We ran PBEsol on a neutral barium monovacancy (V_Ba) in Ba2Pd3AgIn4 [C222] (cell size N_atoms = 30) and found that its density of states within about 0.4 eV of the Fermi energy is 0.567 states/eV per atom.

When a (001) surface slab of thulium (Tm) (around 8 angstroms thick, outermost thulium swapped out for zirconium) is calculated with LDA (VWN) (remark: doubtful: the run may have ended in a false, metastable or unconverged electronic or spin state), the magnetization M is 0.0 μ_B/atom.